An O atom (bonded to 1 In, 1 Ga and 2 Zn; 3.44 Å from the defect) at interstitial H (charge +1; as a hydroxyl; nearest metals In at 2.6 Å, Zn at 2.7 Å, In at 2.8 Å, In at 2.8 Å and Ga at 2.9 Å) in amorphous In-Ga-Zn oxide (In:Ga:Zn = 5:1:6) was studied in DFT-r2SCAN (remark: not checked against measurements; a learned potential made the glass; without the cell's charged background, about 0.2 eV higher per unit of positive charge; with the core hole its sign may differ), where its initial-state O 1s binding energy relative to the average for oxygen in the defect-free film equals 0.53 eV and its initial-state ΔBE(O 1s) vs. the same atom without the defect equals 0.38 eV.
The Ga_In–N_O pair in bixbyite indium oxide (C1-symmetric defect with net charge +2) was studied in DFT-r2SCAN, where its N-O bond distance at the defect site equals 1.371 angstrom and its total spin magnetic moment equals 1 μ_B.